Computed values

crystal & symmetry & case & theory & remark & result & lab value \\
\hline
AgPdSn intermetallic & F-43m & - & LDA & - & density of states within about 0.2 eV of the Fermi level 0.414 states/eV per atom; mean Fermi velocity 10.55 10⁵ m/s; shear modulus (Hill average) 10.12 GPa; Young's modulus (Hill average) 29.52 GPa; elastic constant C11 133.3 GPa; elastic constant C12 109.9 GPa & - \\
GePbC₂ & P3m1 & - & PET-OMat-S (machine-learned potential) & - & formation energy 1.0 eV/atom & - \\
La₃AsS₃ & P2₁/m & - & GGA-PBEsol & - & volume 28 Å³/atom & - \\
C₁₂H₁₄N₄O₆Zn & P-1 & under 1 GPa & HSE06+D3(BJ) & - & theoretical band gap 4.0 eV & - \\
calcium aluminum sulfide (Ca₂Al₂S₅) & P-3m1 & - & HSE06+D3 & - & volume 22 Å³/atom & - \\
La₂TiN₂Se₂ & I4/mmm & - & r²SCAN & doubtful & electron effective mass 0.29 m_e & - \\
Cr₂NiAu intermetallic & P4/mmm & +2.4% strain applied along the [110] axis & PET-OMat-S (machine-learned potential) & - & energy relative to the unstrained cell 6.650 meV/atom; uniaxial stress, positive in tension 6.385 GPa & - \\
SiSn & P-3m1 & - & HSE & doubtful & theoretical band gap 0.9 eV & - \\
Ge₄SiC₅ & Cm & +1% strain applied along the [010] axis & r²SCAN & - & energy relative to the unstrained cell 0.686 meV/atom; uniaxial stress, positive in tension 2.029 GPa & - \\
Na₃TaF₈ (sodium octafluorotantalate) & C2/c & (100) in-plane biaxial strain of +2% & GGA-PBEsol & doubtful & hole mass (harmonic mean over directions) 9.284 m_e & - \\
Hf₃NbRh₁₂ intermetallic & Im-3m & under 8 GPa & PET-MAD-S 1.6 (machine-learned potential) & - & volume 14 Å³/atom & - \\
TiRuNi₃Ga₃ intermetallic & Amm2 & - & MACE-MPA-0 (machine-learned potential) & - & lowest optical phonon at the zone centre (negative if imaginary) 43.45 cm⁻¹ & - \\
Be₂Cd₃SSe₄ & Imm2 & - & GGA-PBEsol & - & transverse speed of sound in a polycrystal 2.188 km/s; elastic Debye temperature 258.5 K & - \\
NbSe₂ (niobium diselenide) & P6₃/mmc & - & r²SCAN+D3(BJ) & - & lattice constant a 3.469 Å; lattice constant c 24.94 Å; density 6.410 g/cm³; mean distance to the nearest neighbour 2.596 Å; shortest distance from Nb to its first shell of neighbours 2.595 Å; longest distance from Nb to its first shell of neighbours 2.597 Å & a = 3.44, c = 25.24 Å (4H, phase reported at Nb excess x 0.05-0.17); NbSe2 (hexagonal, P63/mmc): density = 6.3 g/cm³ (298 K) \\
lanthanum palladium platinum silicide (La₄PdPt₃Si₄) & P1 & atomic ordering with P1 symmetry & r²SCAN-L & doubtful: it includes the strain energy of another functional's geometry & energy relative to the C2 order 0.243 meV/atom & - \\
Sb4As2SeS2 & P-1 & P-1 order & PET-OMAD-S (machine-learned potential) & - & transverse speed of sound in a polycrystal 1.476 km/s; elastic Debye temperature 164.4 K & - \\